DFT results

r²SCAN predicts that PdPtGeSi in Pm has a density of electronic states g(E) within roughly 0.4 eV on either side of the Fermi level of 0.244 states/eV per atom.
optB86b-vdW gives WV3O8 in Cmmm a density of electronic states g(E) within roughly 0.4 eV on either side of the Fermi level of 0.486 states/eV per atom, a spin polarization P close to the Fermi level of 73.65 % and a maximum local spin moment of 1.575 μB.
PBE predicts that In5CdLi6 in P3m1 (ε_biax = -0.8% in the (0001) plane) (remark: doubtful) has a density of electronic states g(E) within roughly 0.4 eV on either side of the Fermi level of 0.142 states/eV per atom.
PW91 predicts that Ga4NPAs2 in Amm2 (Imm2 atomic arrangement with 50% mixed pairs) (remark: doubtful) has a density of electronic states g(E) within roughly 0.4 eV on either side of the Fermi level of 0.102 states/eV per atom.
LDA gives Mo3ZrS8 in P-6m2 a density of electronic states g(E) within roughly 0.4 eV on either side of the Fermi level of 0.127 states/eV per atom.
r²SCAN gives TiMo2HfO8 in P2/m (+0.5% uniaxial strain parallel to [001]) a density of electronic states g(E) within roughly 0.4 eV on either side of the Fermi level of 0.303 states/eV per atom, a spin polarization P close to the Fermi level of 99.37 %, a maximum local spin moment of 1.050 μB, a strain energy of 0.125 meV per atom and an axial stress under uniaxial loading (tensile positive) of 0.706 GPa.
BLYP gives ordered Zr0.5Ti0.5As in P3m1 (P3m1 atomic arrangement with 23% mixed pairs) a density of electronic states g(E) within roughly 0.4 eV on either side of the Fermi level of 0.554 states/eV per atom and an E_rel (reference: P-6m2 ordering, 27% unlike pairs) of 0.888 meV per atom.
PBE gives GaAl2Sb3 in Cmcm a density of electronic states g(E) within roughly 0.4 eV on either side of the Fermi level of 0.562 states/eV per atom.